DFT results

CsGaSe2 (C2) by r2SCAN -> unit-cell parameter a 13.09 Å, b-axis lattice constant 7.636 Å, c 6.284 Å, density 3.820 g/cm³, mean nearest-neighbor separation 2.721 Å, angle β between the conventional lattice vectors a and c 93.72 deg
CdMgP4Pb2 (I-4, No. 82) by PBEsol (remark: without LO-TO splitting) -> ω_max(Γ) 352 cm⁻¹
AsGa3N2 (P3m1, No. 156) by HSE06 -> average volume per atom 15 Å³/atom
Al3As2B2P3 (R3m, No. 160), (0001) plane strained biaxially by -1.5% by MACE-MPA-0 (machine-learned potential) (remark: without LO-TO splitting) -> ω_max(Γ) 545 cm⁻¹
HfZr2Co6Sn3 (Immm) by r2SCAN -> ΔH_f -0.4 eV/atom
Mn2RhIn (F-43m) by HSE06 (remark: not the ground state) -> ΔH_f -0.4 eV/atom
BaLaMnO4 (I4mm) by optB88-vdW -> D(E) averaged from about 0.2 eV below to about 0.2 eV above E_F 0.168 states/eV per atom, spin polarisation in the vicinity of the Fermi level 78.62 %, largest on-site spin moment 3.553 μ_B
AsCuO4 (I-4, No. 82) by HSE06 -> calculated direct gap E_g,dir 2.500 eV
AuLaZn2 (R3m, No. 160) by MACE-MPA-0 (machine-learned potential) -> incompressibility 57 GPa
MoWIrNi (Fmmm) by PBEsol -> polycrystalline P-wave velocity 5.619 km/s, transverse elastic wave velocity in the polycrystal 3.006 km/s, Θ_D (elastic) 416.6 K
Ba3FGaO4 (I4/mcm, No. 140) by PBEsol -> VRH shear modulus G 40.10 GPa, Young's modulus (Voigt–Reuss–Hill average) 103.9 GPa, elastic modulus C11 117.9 GPa, elastic modulus C12 67.12 GPa, elastic modulus C13 60.80 GPa
CaPr2S3 (P-3m1, No. 164) by HSE06 -> magnetic moment per atom 0.7 μB/atom